DFT results

Crystal & Space group & Functional & ρ [g/cc] & E$_{hull}$ (compound itself excluded from the hull) [meV per atom] \\
\hline
NbVCl$_6$ & R$\bar{3}$ & r²SCAN+U & 3.20 & 77 \\